Within HSE06, a nearest-neighbor N_O–N_O pair in cubic Y2O3 (charge +3, spin 1/2, about C1 symmetry, nucleus: Y with 5 O at 2.13 to 2.29 Å and 1 N at 2.58 Å, 2.58 Å from the atom with the most spin) (remark: the isotropic part lacks core polarization) is found to have an isotropic HFCC of ⁸⁹Y of -9.30 MHz and an axial component b of the ⁸⁹Y hyperfine tensor (where A∥ = a + 2b) of -1.55 MHz.